DFT results

Task: estimate the SevenNet-0 (machine-learned potential) result for Ni<sub>3</sub>PtSiGe<sub>3</sub> (space group Pm, monoclinic) (uniaxially strained by -1.6% along [001]).
Answer: volume 14.0 Å^3/atom

Q: What does PET-OMat-S (machine-learned potential) give for InGaAsSb (space group Pmm2) (on the lattice of InAlAsSb) (remark: without LO-TO splitting)?
A: The highest phonon wavenumber at q = 0 (without LO–TO splitting) is 211 cm-1.